Calculated properties

According to PBEsol, delta′-LiAl3 in Pm-3m (+2.25% shear strain between [001] and [110]) has a density of states within about 0.2 eV of the Fermi level of 0.320 states/eV per atom and a mean Fermi velocity of 11.83 10⁵ m/s.

At the PBEsol level, C3GeSi6 in Cm, #8 shows a volume of 14.1 Å³/atom.